When antimony sulfide iodide (P3m1, #156) is calculated with r2SCAN0, the calculated band gap is 2.82 eV. When SbSI (phase not stated) is measured, the optical gap is 1.92 eV (optical absorption). When BeSiBiSb (Cc, #9) is calculated with PET-OMAD-S (machine-learned potential), the shear modulus (Hill average) is 30.71 GPa, the Young's modulus (Hill average) is 77.32 GPa, the highest zone-centre vibration of the computed cell is 495.4 cm⁻¹, the energy of mixing from BeSiSb2 and BeSiBi2 in the I-42d structure is 2.517 meV/atom, the Poisson's ratio (Hill average) is 0.259 and the longitudinal speed of sound in a polycrystal is 3.959 km/s. When ScZr3 (Pmm2, #25) is calculated with DFT-PBEsol, the phonon-limited resistivity at 300 K is 50.6 μΩ cm. We ran rev-vdW-DF2 on Ba2PdAuP2 (P-6m2, #187) (under 6 GPa) (remark: doubtful: the average over energy may be far from the value at the Fermi level itself, and can even change the other way) and found that its density of states within about 0.2 eV of the Fermi level is 0.223 states/eV per atom. We ran DFT-HSE06 on magnesium orthovanadate (Cmce, #64) (+0.5% equibiaxial strain in (001)) and found that its volume is 11.1 Å³/atom. We ran DFT-PBEsol on SrCaZrPbO6 (R3) (+1.6% uniaxial strain along [1-100]) and found that its lowest optical phonon at the zone centre (negative if imaginary) is 104.0 cm⁻¹, its mean electronic relative permittivity is 5.101 and its long-wavelength refractive index (mean over directions) is 2.259. We ran r2SCAN+SOC on Lu4PAsBiSb (P2/m, #10) and found that its density of states within about 0.2 eV of the Fermi level is 0.151 states/eV per atom. We ran DFT-HSE06 on In2SnS (I-42d, #122) (+1.5% equibiaxial strain in (001)) and found that its energy relative to the unstrained cell is 2.815 meV/atom and its mean in-plane stress, positive in tension is 0.899 GPa. We ran DFT-PBEsol on Cs2Na2Mg4As3P (I4mm, #107) (remark: doubtful) and found that its static dielectric constant is 14.2. When dicobalt carbide (Pnnm, #58) (uniaxially strained by +2.4% along [100]) is calculated with DFT-HSE06, the lowest optical phonon at the zone centre (negative if imaginary) is 131.8 cm⁻¹. When Cs2SeN2 (R-3m, #166) is calculated with MACE-MPA-0 (machine-learned potential) (remark: doubtful: it relaxed to a cell whose proportions differ from the given one's by over 8%), the shear modulus (Hill average) is 4.76 GPa, the Young's modulus (Hill average) is 12.89 GPa, the elastic constant C11 is 26.09 GPa, the elastic constant C12 is 14.32 GPa, the elastic constant C13 is 10.60 GPa and the elastic constant C33 is 15.55 GPa. When BaSrGa (F-43m) is calculated with MS-B86bl, the density of states within about 0.2 eV of the Fermi level is 1.303 states/eV per atom and the mean Fermi velocity is 2.303 10⁵ m/s.